Simulation summary

According to ωB97M-V//ωB97X-D3(BJ), the gas-phase abstraction reaction of Cl atoms with Pt(CH3)2(CO)2 to give Pt(CH2)(CH3)(CO)2 and HCl has a quantum tunnelling correction factor at 100 °C from the Eckart model for the highest transition state of 1, a quantum tunnelling correction factor at 200 °C from the Eckart model for the highest transition state of 1, a quantum tunnelling correction factor at 300 °C from the Eckart model for the highest transition state of 1 and a quantum tunnelling correction factor at 400 °C from the Eckart model for the highest transition state of 1.
At the harmonic transition-state theory on rev-vdW-DF2 level, the reaction H2* + Cl* → HCl* + H* on Al-terminated γ-TiAl(110) precovered with 11.0 Cl per nm² (1.37 nm² cell) (remark: this method missed its lab check on clean surfaces' barriers; the surface itself rearranges; the layer rearranges into a lower form than its reference; the layer has a lower arrangement that the search missed; the barrier may be too high, as the path starts above the reactants' lowest state; may include a further rebuilding of the surface; the layer is metastable) shows a log10 of the site-normalized forward rate constant in s⁻¹ at unit coverages, 200 °C of -21.5, a log10 of the site-normalized forward rate constant in s⁻¹ at unit coverages, 300 °C of -16.1 and a log10 of the site-normalized forward rate constant in s⁻¹ at unit coverages, 400 °C of -12.3.
According to harmonic transition-state theory on RPBE//rev-vdW-DF2, the reaction Pt(CH3)(Cp)* → Pt(CH3)* + (Cp)* on Pt(111) (remark: an adsorbate's ring lies on the surface, and has nearly left its metal; the saddle has no imaginary mode on a rigid slab) has a 200 °C forward rate constant, log10(k/s⁻¹) of 10.2, a 300 °C forward rate constant, log10(k/s⁻¹) of 10.8 and a 400 °C forward rate constant, log10(k/s⁻¹) of 11.2.
According to rev-vdW-DF2//r2SCAN+rVV10, the reaction P(SiH3)3(g) → P(SiH3)2* + SiH3* (dissociative adsorption; the two halves go to facing atoms of two dimer rows) at whichever two nearby dimer atoms give the lowest path (bare Ge and bare Ge) on adsorbate-free Ge(001)-(2×1) (2.56 nm² supercell) (remark: not checked against measurements) has a reactant adsorption energy (negative if bound) of -1.25 eV, a reaction energy ΔE, separated reactants → product of -1.28 eV and a reaction energy for the lowest-energy site found, from separated reactants to product of -1.82 eV.
At the r2SCAN on r2SCAN+rVV10 geometries level, a Cl atom (bonded to Si, and to Al of the surface; Cl-Si 2.34 Å, Cl-surface Al 2.33 Å; one of 2 alike) of intact adsorbed SiCl4 on (0001) surface of AlN with three fluorine atoms for every four outermost aluminum atoms (adsorbate coverage of 1.00 per nm²) (remark: the slab has an unscreened polarization field; at best metastable, as a reacted form is lower; a bond of the surface opens) shows a Bader atomic charge q(Cl) in the electronic ground state of -0.71 e, a Bader atomic charge q(Cl) in the core-hole final state, hole charge counted of -0.01 e, a gain in QTAIM electron population of the adsorbate due to the core hole (exaggerates the charge transfer) of 0.18 and a difference between the highest and lowest initial-state Cl 2p3/2 shifts of like atoms of 0.17 eV.
At the HSE06-D3(BJ)//r2SCAN+rVV10 level, the reaction O-H* + Ti(NMe2)4 → O-Ti(NMe2)3* + HNMe2 (first ligand exchange) on hydroxylated rutile-phase SnO2(110) bearing 4.7 terminal and 4.7 bridging OH groups per nm² (1.29 nm² supercell) (remark: not checked against measurements; charge probably enters the slab's conduction band, so it's sensitive to the k-mesh and method; sensitive to the slab's thickness) shows a reactant adsorption energy (negative if bound) of -0.91 eV.
At the DD-PBE0 on HSE06 geometries level, Li on Ga's site next to Sc on Ga's site in wurtzite GaN (P63mc) (charge 0, spin 1, about Cs symmetry, nucleus: Ga with 4 N at 1.93 to 1.96 Å, 1.96 Å from the atom with the most spin, mean of 2 alike) (remark: the isotropic part lacks core polarization) shows an isotropic hyperfine parameter a(⁶⁹Ga) of -46.7 MHz and an axial hyperfine coupling constant b of ⁶⁹Ga (with A∥ = a + 2b) of 1.39 MHz.
According to r2SCAN+rVV10 + harmonic transition-state theory on rescaled r2SCAN geometries and vibrations, He hopping between interstitial positions in cubic HfN (hafnium mononitride) (Fm-3m) (at 1 bar He, assuming a dilute solution and no compound formation) (remark: not checked against measurements) has a log₁₀ of the permeability Φ (atoms m⁻¹ s⁻¹) at 100 °C of -58.7, a log₁₀ of the permeability Φ (atoms m⁻¹ s⁻¹) at 400 °C of -25.4 and a log₁₀ of the permeability Φ (atoms m⁻¹ s⁻¹) at 800 °C of -9.9.
According to r2SCAN+rVV10 with HSE06 band edges, Ir substituting for Bi in tellurobismuthite (dibismuth tritelluride) (using elemental reference phases for the atomic chemical potentials) (remark: not checked against measurements) has a formation energy with the Fermi level at midgap of 0.93 eV and a favoured charge state with the Fermi energy at the middle of the band gap of 0.00 e.
At the binary-encounter-Bethe (BEB) theory on G0W0 levels//ωB97X-D3(BJ) level, gaseous Al(hfac) (name: (hexafluoroacetylacetonato)aluminium) (remark: this method missed its lab check) shows a peak total electron-impact ionisation cross-section of 20.5 Å².
At the r2SCAN level, an O vacancy plus F close to the interface between SiO2 and a polar face of Al0.25Ga0.75N (interface 1, a-SiO2 on the metal face of Al0.25Ga0.75N(0001), 1.0 Å into the SiO2) (remark: one site in one model; not checked against measurements) shows an Eb (>0 bound) vs. interstitial F at 4.1 Å in a-SiO2, EF = E_CBM(Al0.25Ga0.75N) of 1.11 eV.
At the r2SCAN+rVV10 level, bilayer In2S3 in the α-In2Se3 structure, fourfold sides pointing away from the interface, on the sliding path from AbBcA BaCcB to AbBcA CbAaC stacking (out-of-plane pressure of 2 GPa, stacking labeled bottom to top, anions in uppercase) (remark: not checked against measurements; a layer's own planes slip at some shifts, so it may keep its form only by symmetry) shows a lattice constant a (taken from the isolated layer and kept fixed) of 3.868 Å, a change in the electrostatic potential step (top vacuum minus bottom vacuum) of -4.1 mV and a 2D switchable OOP polarization (half the absolute change in dipole moment per area) of 0.018 pC/m.
At the ωB97X-D3(BJ) level, the association complex formed by GeCl2(CH3)2 and Al(CH3)3 in the gas phase before they exchange ligands to yield GeCl(CH3)3 and Al(CH3)2Cl (spin singlet) shows a distance between the Al and Cl atoms that become bonded in the reaction of 2.56 Å and an Al–Cl Mayer BO (bond made in the reaction) of 0.32.
At the transition-state theory on r2SCAN+rVV10 level, a single Si adatom on Ag(110) (remark: this method missed its lab check on barriers) shows a surface-diffusion hop rate per path, second-lowest-barrier direction, 25 °C of 3.6e-10 s⁻¹, a surface-diffusion hop rate per path, second-lowest-barrier direction, 100 °C of 9.2e-06 s⁻¹, a surface-diffusion hop rate per path, second-lowest-barrier direction, 250 °C of 0.97 s⁻¹ and a surface-diffusion hop rate per path, second-lowest-barrier direction, 400 °C of 590 s⁻¹.
At the HSE06 level, a near-interface O vacancy in a-SiO2/β-Ga2O3(-201) (site 1.7 Å inside β-Ga2O3, measured from interface 2, coordinated by 3 Ga) (remark: one site in one model; a nearby site is lower; a lower state of another sort isn't counted; includes a wider rearrangement of the stack; not converged with the cell's size; this method missed its lab check) shows an effective U for charge state +1 of -0.12 eV.
At the LAK on r2SCAN geometries level, an O atom (bonded to 1 In and 3 Zn; 3.13 Å from the defect) at an O vacancy with one H 4.2 Å away (charge -1; as H on metal; the missing O was bonded to 1 In and 3 Zn; the metals nearest to the vacant site are Ga at 1.5 Å, In at 1.8 Å, Zn at 2.5 Å, Zn at 2.6 Å and Zn at 3.3 Å) in amorphous In-Ga-Zn-O (In:Ga:Zn = 1:1:4) (remark: such values missed their lab check; a learned potential made the glass; metals trap two of the electrons, and in HSE06 such forms are almost never as stable as charge +1) shows a C_Q(¹⁷O) of 2.43 MHz.